CoRhZrTe6 in P-3m1 / r²SCAN+rVV10 / density: 7.35 g/cm^3 / energy above the convex hull of competing phases: 33 meV per atom / crystal binding energy relative to isolated atoms: 4.08 eV per atom / density of states at the Fermi level: 0.43 per eV per atom
Ta2MnNi6Ga3 in I4/mmm / DFT (r2SCAN) / atomic volume: 12.8 A^3/atom
Ni2FeF7 in P21212 / r²SCAN+U / E_form: -2.42 eV per atom
RuMoF6 in Imma / r²SCAN+U / density: 3.34 g/cm^3
CaGeO2(O2) in P21/c / r²SCAN+rVV10 / atomic volume: 11.0 A^3/atom
Li2Ti2Te3 in P63/mmc / DFT (r2SCAN) / G: 24 GPa / Young's modulus of elasticity: 61 GPa
HfTaN3 in Pnma / DFT (r2SCAN) / calculated smallest direct gap: 1.55 eV
ZnInHfN3 in Pm / DFT (r2SCAN) / atomic volume: 13.3 A^3/atom